We ran r²SCAN on NiAl (CsCl prototype), Σ5 (310)[001] symmetric tilt GB, S on Ni site (solute coverage of one atom per 0.78 nm²) (remark: not checked against measurements; the solute relaxes over 1 Å off that site) and found that its energy of the solute at its most stable segregation site minus that on a substitutional site in bulk NiAl is -1.99 eV.